Calculated properties

Calculations on N on O's site near the interface of amorphous Al2O3 on amorphous InGaZnO4 (2.5 Å into the amorphous InGaZnO4 from interface 1) with r2SCAN meta-GGA (remark: one site in one model; a metastable level in HSE06; the glass itself may hold the carrier; includes a wider rearrangement of the stack; the same calculation in HSE06 missed its lab check) yield an E(+5/+4) − EV, with EV of amorphous InGaZnO4 of 1.30 eV.

With r2SCAN meta-GGA, we obtain for an O vacancy with added N near the interface of amorphous SiO2 on amorphous InGaZnO4 (3.1 Å into the amorphous InGaZnO4 from interface 2) (remark: one site in one model; a metastable level in HSE06; the glass itself may hold the carrier; includes a wider rearrangement of the stack; the same calculation in HSE06 missed its lab check) an E(+3/+2) − EV, with EV of amorphous InGaZnO4 of 0.63 eV.

With HSE06 hybrid DFT, we obtain for W_Ga defect near the interface between amorphous HfO2 and the amorphous InGaZnO4 beneath it (at a depth of 1.4 Å in amorphous InGaZnO4 from interface 1) (remark: one site in one model; one charge is only metastable; the glass itself may hold the carrier) an E(+1/0) − EV, with EV of amorphous InGaZnO4 of 3.60 eV.